Computed values

formula & symmetry & theory & result \\
\hline
Pt$_{3}$Cu$_{4}$ & R$\bar{3}$, rhombohedral & r2SCAN & first-neighbor distance r(Cu–Cu) 2.49 Å; minimum platinum–copper bond distance d$_{min}$ 2.57 Å \\
BaAg$_{2}$Sn$_{2}$ & I4/mmm, tetragonal & r2SCAN & minimum silver–tin bond distance d$_{min}$ 2.82 Å; minimum barium–tin bond distance d$_{min}$ 3.72 Å \\
Ir$_{2}$PdZn$_{4}$ & I4/mmm, tetragonal & r2SCAN & minimum iridium–zinc bond distance d$_{min}$ 2.57 Å; minimum palladium–zinc bond distance d$_{min}$ 2.57 Å \\
Na$_{2}$SrHfS$_{4}$ & P2/m, monoclinic & r2SCAN & minimum hafnium–sulfur bond distance d$_{min}$ 2.53 Å; minimum sodium–sulfur bond distance d$_{min}$ 2.80 Å; minimum strontium–sulfur bond distance d$_{min}$ 2.88 Å \\
Sr$_{2}$Au$_{2}$Zn & Immm, orthorhombic & r2SCAN & minimum gold–zinc bond distance d$_{min}$ 2.70 Å; minimum strontium–gold bond distance d$_{min}$ 3.25 Å \\
Pd$_{8}$AgAs$_{2}$ & Cm, monoclinic & r2SCAN & minimum palladium–arsenic bond distance d$_{min}$ 2.46 Å; minimum palladium–silver bond distance d$_{min}$ 2.72 Å \\
In$_{8}$SnBi$_{2}$ & Immm, orthorhombic & r2SCAN & first-neighbor distance r(In–In) 3.08 Å; minimum indium–tin bond distance d$_{min}$ 3.11 Å; minimum indium–bismuth bond distance d$_{min}$ 3.16 Å \\
C$_{4}$H$_{16}$N$_{2}$O$_{10}$ & P$\bar{1}$, triclinic & r²SCAN+rVV10 & minimum hydrogen–oxygen bond distance d$_{min}$ 0.99 Å; minimum hydrogen–nitrogen bond distance d$_{min}$ 1.02 Å; minimum carbon–hydrogen bond distance d$_{min}$ 1.09 Å; minimum carbon–oxygen bond distance d$_{min}$ 1.25 Å \\
NbRu$_{3}$ & I4/mmm, tetragonal & r2SCAN & minimum niobium–ruthenium bond distance d$_{min}$ 2.73 Å; first-neighbor distance r(Ru–Ru) 2.73 Å \\
TlBaPSe$_{4}$ & P2$_{1}$/m, monoclinic & r²SCAN+rVV10 & minimum phosphorus–selenium bond distance d$_{min}$ 2.18 Å; minimum barium–selenium bond distance d$_{min}$ 3.23 Å; minimum thallium–selenium bond distance d$_{min}$ 3.28 Å \\
Cs$_{2}$Rb$_{2}$V$_{2}$O$_{7}$ & C2/m, monoclinic & r2SCAN & minimum vanadium–oxygen bond distance d$_{min}$ 1.68 Å; minimum rubidium–oxygen bond distance d$_{min}$ 2.79 Å; minimum cesium–oxygen bond distance d$_{min}$ 3.02 Å \\
PbTcI$_{6}$ & C2/m, monoclinic & r²SCAN+rVV10 & minimum technetium–iodine bond distance d$_{min}$ 2.73 Å; minimum lead–iodine bond distance d$_{min}$ 3.21 Å \\